Calculated properties

Formula & Space group & System & Theory & Remark & ²⁹Si isotropic hyperfine coupling constant [MHz] & ²⁹Si dipolar hyperfine coupling T (A∥ = a$_{iso}$ + 2T) [MHz] \\
\hline
diamond cubic silicon & Fd$\bar{3}$m & Cu–Zn complex (Cu$_{i}$–Zn$_{Si}$), charge 0, spin 1/2, about Cs symmetry, nucleus: Si with 4 Si at 2.36 to 2.37 Å, 2.36 Å from the atom with the most spin, mean of 2 alike & PBEsol on HSE06 geometries & the isotropic part lacks core polarization & -4.98 & -3.34 \\